Simulation summary

With LDA, we obtain for InGaSe2 in R3m a wavenumber of the lowest-lying optical phonon at the Brillouin zone centre (negative if imaginary) of 47.57 1/cm. Calculations on HfVTi2O8 in Cmm2 ((100) plane strained biaxially by +1%) with PBE yield a net spin moment of 0.1 μ_B/atom. With PBEsol, we obtain for K2TaNbS6 in Pmm2 a density of states within about 0.2 eV of the Fermi energy of 0.135 states/eV per atom. Calculations on WMo in Cmmm ((010) plane strained biaxially by +0.75%) with PET-OMAD-S (machine-learned potential) (remark: without LO-TO splitting) yield a maximum zone-center phonon frequency (no LO-TO splitting) of 234 1/cm. Calculations on PdRuSi in Amm2 with revPBE yield a density of states within about 0.2 eV of the Fermi energy of 0.559 states/eV per atom. Calculations on GaAlN2 in Pmc2_1 (under uniaxial strain of -3% in the [010] direction) with PBEsol yield an average electron effective mass of 0.25 m_e. Calculations on ilmenite-type ZnSiO3 (under uniaxial strain of +1.5% in the [1-100] direction) with r²SCAN yield a theoretical minimum direct band gap of 4.415 eV. With MS2, we obtain for alpha-CdSO4 in Pmn21 a theoretical minimum direct band gap of 3.983 eV. With PBEsol0, we obtain for ZrHfO4 in P-4m2 a theoretical Eg of 6.6 eV. Calculations on NaBiF2Br2 in P4mm (-1% biaxial strain in the (001) plane) with PBEsol yield an atomic volume of 19 Å^3/atom. With PBEsol, we obtain for Co2Ni2Mn in R-3m a ΔEf of 0.0 eV/atom. Calculations on HfNbO4 in P4/mmm with MACE-MPA-0 (machine-learned potential) (remark: without LO-TO splitting) yield a maximum zone-center phonon frequency (no LO-TO splitting) of 625 1/cm.